First-principles data

crystal  symmetry  functional  lightness (L*)  CIELAB a*  CIELAB b*  CIELAB chroma C*
ZnZr4N3  P63/mmc, hexagonal  DFT-r2SCAN  82  -5  2  6